At the r2SCAN meta-GGA level, Ag2RuF6 in C2/m shows a density of 5.40 g cm⁻³.
According to r2SCAN meta-GGA, Dy₃S₄ in I4̄3d has a density of 7.19 g cm⁻³.